Simulation summary

According to r²SCAN, Nb₄N₅ (I4/m, #87) has a formation energy of -1.23 eV per atom. At the r²SCAN+rVV10 level, Tm₇P₃S₆ (P-31m, #162) shows a formation energy of -2.20 eV per atom.